Simulation summary

Calculations on the second transition state in the aqueous cleavage of the Zr-N bond of Zr(OH)3-NHZr(OH)3 (a cluster model of the oxidised surface of a nitride of Zr) by H2O2 (keeping its O-O bond) (3 further explicit waters, etchant at 1 mol/L, a path on which the metal first binds the new group; at this point: H transfer) with B3LYP-D4/C-PCM yield a distance between the central Zr and the leaving N of 2.322 Å and an imag. freq. (abs. value) of 550 cm⁻¹.